Calculated properties

[r2SCAN+rVV10] monoclinic manganese vanadium selenide (Mn2VSe6) (space group C2/m), at 300 K: median phonon mean free path for heat conduction = 37 nm, median group velocity of heat-carrying phonons = 2.2 km s⁻¹, median τph (heat carriers) = 15 ps
[r²SCAN] monoclinic RbAu(SeO4)2 (space group C2/m): electron Fröhlich parameter αe = 6.06, hole Fröhlich coupling constant = 10.2, mean longitudinal optical phonon energy = 36 meV
[r²SCAN] trigonal lanthanum gallium iridium oxide (LaGaIrO6) (space group P-31c): vibrational free energy F_vib at T = 50 K = 65 meV/atom, vibrational free energy F_vib at T = 100 K = 63 meV/atom, vibrational free energy F_vib at T = 200 K = 52 meV/atom, vibrational free energy F_vib at T = 298 K = 34 meV/atom, vibrational free energy F_vib at T = 600 K = -57 meV/atom, vibrational free energy F_vib at T = 1000 K = -234 meV/atom
[r2SCAN+U and HSE06] rhombohedral bismuth manganese palladium oxide (Bi2MnPdO6) (space group R3) (remark: signs depend on the cell's orientation): e11 component of the piezoelectric stress tensor = -0.44 C/m2, e14 component of the piezoelectric stress tensor = 0.01 C/m2, e15 component of the piezoelectric stress tensor = 1.72 C/m2, e22 component of the piezoelectric stress tensor = 1.28 C/m2, e31 component of the piezoelectric stress tensor = 1.81 C/m2, e33 component of the piezoelectric stress tensor = 2.51 C/m2
[r²SCAN] AlSnSbO6 (space group P-31c): highest LO frequency of the IR-active modes = 785 cm^-1
[r²SCAN] monoclinic rubidium beryllium fluoride (RbBe2F5) (space group C2) (remark: signs depend on the cell's orientation): d16 coefficient for second-harmonic generation = 0.08 pm/V, d22 coefficient for second-harmonic generation = 0.06 pm/V, d23 coefficient for second-harmonic generation = -0.05 pm/V, d14 coefficient for second-harmonic generation = 0.02 pm/V
[r2SCAN+rVV10] MnTa2S6 (space group C2/m): S a-axis RMS displacement at 298 K = 0.101 angstrom, r.m.s. amplitude of vibration of sulfur parallel to the b axis at 298 K = 0.085 angstrom, root-mean-square displacement of sulfur along the c axis at 298 K = 0.088 angstrom
[r2SCAN with spin–orbit coupling] rhombohedral MgZr(SO4)3 (space group R3c), hole carriers (remark: The holes are so heavy that they may hop rather than move in bands, which the calculation assumes): 900 K Seebeck coefficient when doped to 1e+18 carriers per cubic centimeter = 836 uV/K, 900 K Seebeck coefficient when doped to 1e+19 carriers per cubic centimeter = 637 uV/K, 900 K Seebeck coefficient when doped to 1e+20 carriers per cubic centimeter = 439 uV/K, 900 K Seebeck coefficient when doped to 1e+21 carriers per cubic centimeter = 242 uV/K
[r2SCAN with spin–orbit coupling] orthorhombic BaYAgTeSe2 (space group Cmcm), hole carriers: 900 K Seebeck coefficient when doped to 1e+18 carriers per cubic centimeter = 601 uV/K, 900 K Seebeck coefficient when doped to 1e+19 carriers per cubic centimeter = 409 uV/K, 900 K Seebeck coefficient when doped to 1e+20 carriers per cubic centimeter = 221 uV/K, 900 K Seebeck coefficient when doped to 1e+21 carriers per cubic centimeter = 77 uV/K
[r²SCAN] rhombohedral lithium osmium fluoride (LiOsF6) (space group R-3), at 300 K: lattice heat conductivity = 1.7 W/m·K, κ_lat without phonon-isotope scattering = 1.7 W/m·K, lattice thermal conductivity at a crystallite size of 100 nm = 1.4 W/m·K, lattice thermal diffusivity (D_lat) = 0.63 mm²/s, isochoric heat capacity per unit volume = 2.67 MJ/(m³ K), specific-heat-weighted anharmonic phonon linewidth in percent of frequency = 7.9
[r²SCAN] CaZnGeO4 (space group Cmcm), at 600 K: lattice heat conductivity = 5.6 W/m·K, κ_lat without phonon-isotope scattering = 5.6 W/m·K, lattice thermal conductivity at a crystallite size of 100 nm = 4.5 W/m·K, lattice thermal diffusivity (D_lat) = 1.9 mm²/s, isochoric heat capacity per unit volume = 2.99 MJ/(m³ K), specific-heat-weighted anharmonic phonon linewidth in percent of frequency = 4.2
[r²SCAN] orthorhombic dineodymium trisulfide (Nd2S3) (space group Pnma): average on-site force constant of Nd = 125 N/m, average on-site force constant of S = 101 N/m
[r²SCAN] monoclinic lithium samarium oxide (LiSmO2) (space group P21/c): ε_inf = 4.04, ε0 − ε∞ = 13.5, optical index n = 2.01, birefringence δ = 0.022, sub-bandgap reflectance = 0.113, αel = 5.67 Å³ per formula unit
[r²SCAN] Mg3CdO4 (space group Cmmm): Mg-projected ⟨ωph⟩ = 310 cm^-1, Cd-projected ⟨ωph⟩ = 157 cm^-1, O-projected ⟨ωph⟩ = 403 cm^-1
[r²SCAN] MgAgAs-type ErNiSb: electron Fröhlich parameter αe = 0.211, e⁻ polaron binding energy = 5.1 meV, hole Fröhlich coupling constant = 0.127, E_bind of the hole polaron = 3.0 meV, polaronic hole mass = 0.33 m₀, mean longitudinal optical phonon energy = 24 meV
[r2SCAN+U] CoAl4B2O10 (space group P21/c), at 600 K: median phonon mean free path for heat conduction = 20 nm, median group velocity of heat-carrying phonons = 5.4 km s⁻¹, median τph (heat carriers) = 3.1 ps